[LAK] rhombohedral HfLa2O6Sr in R-3: volume = 16.1 Å³/atom
[PET-OMat-S (machine-learned potential)] Fe2CoNi5 in Pmmm, +1.2% uniaxial strain along [001]: strain energy = 0.672 meV per atom, σ (uniaxial, tension positive) = 1.662 GPa
[r²SCAN] hexagonal ILiO3 in P63, uniaxially strained by +2% along [0001]: electron effective mass m* = 0.75 m0
[PET-OMat-S (machine-learned potential)] tetragonal InMnTa2 in P4/mmm: formation energy per atom = 0.03 eV per atom
[r²SCAN] orthorhombic Mo6Nb5Ta in Immm, under biaxial strain of +3% in the (100) plane, other dimensions fixed: electronic density of states near the Fermi level (within about 0.4 eV) = 0.765 states/eV per atom, strain energy = 42.16 meV per atom, direction-averaged in-plane stress σip (positive for tension) = 12.94 GPa
[GGA-PBEsol] Ba5P2OSe in P4/mmm: Debye temperature from elastic constants = 227.9 K
[GGA-PBEsol] monoclinic CuLi2S4Sb in Pc, ε_biax = -1% in the (001) plane: optical absorption threshold at 10 per micron = 1.503 eV, reflectance (589 nm) = 18.89 %, n at 589 nm = 2.299, extinction coefficient k at 589 nm = 0.673, n at 193 nm = 2.038, extinction coefficient k at 193 nm = 1.791
[GGA-PBEsol] orthorhombic CoMnPdV in Pmmm (remark: doubtful): Debye temperature from elastic constants = 500.0 K